Computed values

alpha-quartz SiO2 (space group P3221), Al on Si's site next to S on O's site, charge 0, spin 1/2, about C1 symmetry, nucleus: S with 1 Si at 2.12 Å and 1 Al at 2.33 Å, part of the defect and with the most spin by r2SCAN on HSE06 geometries => quadrupole coupling eQVzz/h of ³³S -36.2 MHz, net spin on the atom (in its Voronoi cell) 0.805 electrons
ZnO, substitutional S impurity at the O site next to a substitutional N impurity at the O site, charge +2, spin 1/2, about C1 symmetry, nucleus: S with 1 N at 1.67 Å and 3 Zn at 2.33 to 2.38 Å, part of the defect, 1.67 Å from the atom with the most spin by PBEsol on HSE06 geometries => quadrupole coupling eQVzz/h of ³³S 28.4 MHz, net spin on the atom (in its Voronoi cell) 0.305 electrons
4H-SiC (space group P63mc), S on C's site, 4H polytype, charge +1, spin 1/2, on the hexagonal site of C, about Cs symmetry, nucleus: S with 4 Si at 2.18 to 2.31 Å, part of the defect, 2.31 Å from the atom with the most spin by PBEsol on HSE06 geometries => quadrupole coupling eQVzz/h of ³³S 4.39 MHz, net spin on the atom (in its Voronoi cell) 0.024 electrons
monoclinic HfO2 (space group P21/c), S on O's site next to S on O's site, charge -1, spin 1/2, on the O site with 3 Hf at a mean 2.08 Å and the O site with 3 Hf at a mean 2.08 Å, about C1 symmetry, nucleus: S with 4 Hf at 2.40 to 3.09 Å and 1 O at 2.72 Å, part of the defect, 2.41 Å from the atom with the most spin by PBEsol on HSE06 geometries => quadrupole coupling eQVzz/h of ³³S -6.83 MHz, net spin on the atom (in its Voronoi cell) 0.015 electrons
cubic diamond (C), interstitial C next to substitutional S, charge +1, spin 1/2, about C1 symmetry, nucleus: S with 5 C at 1.65 to 1.78 Å, part of the defect, 2.79 Å from the atom with the most spin by HSE06 hybrid DFT => quadrupole coupling eQVzz/h of ³³S 6.00 MHz, field-gradient asymmetry η 0.72, net spin on the atom (in its Voronoi cell) 0.012 electrons, net p spin on the atom (in its PAW sphere) 0.005 electrons, net d spin on the atom (in its PAW sphere) 0.006 electrons
GaN, substitutional S impurity at the N site next to a substitutional Ca impurity at the Ga site, charge +1, spin 1/2, about Cs symmetry, nucleus: S with 3 Ga at 2.23 to 2.24 Å and 1 Ca at 2.53 Å, part of the defect, 3.55 Å from the atom with the most spin by PBEsol on HSE06 geometries => quadrupole coupling eQVzz/h of ³³S 11.5 MHz, net spin on the atom (in its Voronoi cell) 0.008 electrons
AlN, substitutional Zr impurity at the Al site next to a substitutional S impurity at the N site, charge 0, spin 1, about C3v symmetry, nucleus: S with 3 Al at 2.19 Å and 1 Zr at 2.43 Å, part of the defect, 2.43 Å from the atom with the most spin by HSE06 hybrid DFT => quadrupole coupling eQVzz/h of ³³S 3.65 MHz, field-gradient asymmetry η 0.00, net spin on the atom (in its Voronoi cell) 0.140 electrons, net s spin on the atom (in its PAW sphere) -0.005 electrons, net p spin on the atom (in its PAW sphere) -0.017 electrons, net d spin on the atom (in its PAW sphere) 0.041 electrons